We ran r²SCAN on cubic barium chloride and found that its polycrystalline P-wave velocity is 3.768 km s⁻¹, its polycrystalline transverse sound velocity is 1.927 km s⁻¹ and its Debye temperature ΘD from the average sound velocity is 200.5 K.